Simulation summary

We ran GFN1-xTB (tight binding) on Ga5NP4 [I-4, no. 82] and found that its minimum optical phonon frequency ω_min at the Γ point (imaginary modes negative) is 100.2 cm^-1.

When Pb2SnSSe2 [P-3m1] (+2% biaxial strain in the (10-10) plane) is calculated with GGA-PBEsol, the minimum optical phonon frequency ω_min at the Γ point (imaginary modes negative) is 19.27 cm^-1.

When Al7P2As2Sb3 [R3m, no. 160] is calculated with r²SCAN, the minimum optical phonon frequency ω_min at the Γ point (imaginary modes negative) is 36.60 cm^-1.

We ran r²SCAN on Cu2MgGeSe4 [I-42m, no. 121] (-3% [001] uniaxial strain) and found that its minimum optical phonon frequency ω_min at the Γ point (imaginary modes negative) is 58.30 cm^-1.

We ran r²SCAN on α-GeTe [R3m] (-0.5% biaxial strain in the (0001) plane) and found that its minimum optical phonon frequency ω_min at the Γ point (imaginary modes negative) is 111.0 cm^-1 and its lattice thermal conductivity parallel to c (300 K) is 1.969 W m⁻¹ K⁻¹. Experiment gives unstrained GeTe (R3m) a thermal conductivity of 7 W/(m K) (300 K).

When CuTa2 [I4/mcm, no. 140] is calculated with GGA-PBEsol, the minimum optical phonon frequency ω_min at the Γ point (imaginary modes negative) is 81.07 cm^-1, the phonon contribution to the basal-plane electrical resistivity at 300 K is 44.07 μΩ-cm, the phonon-induced electrical resistivity in the c direction at 300 K is 37.14 μΩ-cm, the EPC constant λ is 0.476 and the mean free path of electrons at 300 K is 3.737 nm.

When SrN6 [Fddd] (at 7.5 GPa) is calculated with r²SCAN, the minimum optical phonon frequency ω_min at the Γ point (imaginary modes negative) is -74.20 cm^-1.

When VCa5O6 [C2/m, no. 12] (+2% axial strain along [010] at fixed cross-section) is calculated with HSE (remark: not the ground state), the minimum optical phonon frequency ω_min at the Γ point (imaginary modes negative) is 177.2 cm^-1.

When Sn3PbSi2 [Imm2] (+3.6% biaxial strain in the (100) plane) is calculated with GGA-PBEsol, the minimum optical phonon frequency ω_min at the Γ point (imaginary modes negative) is 32.21 cm^-1.

When ordered AlP0.2As0.8 [R3m, no. 160] is calculated with PET-OMAD-S+D3(BJ) (machine-learned potential), the minimum optical phonon frequency ω_min at the Γ point (imaginary modes negative) is 48.90 cm^-1, the lattice thermal conductivity (κxx + κyy + κzz)/3 at 300 K is 44.95 W m⁻¹ K⁻¹, the basal-plane (⊥ c) lattice thermal conductivity at T = 300 K is 50.21 W m⁻¹ K⁻¹ and the average lattice thermal conductivity of the isotopically pure crystal at 300 K is 44.95 W m⁻¹ K⁻¹.

We ran GGA-PBEsol on CuAuRb2S2 [C2/m, no. 12] and found that its minimum optical phonon frequency ω_min at the Γ point (imaginary modes negative) is 37.22 cm^-1, its one-third of the trace of the high-frequency dielectric tensor is 4.846 and its polarization-averaged long-wavelength refractive index is 2.201.

When NiIr [Pmmn, no. 59] is calculated with HSE, the minimum optical phonon frequency ω_min at the Γ point (imaginary modes negative) is 121.5 cm^-1.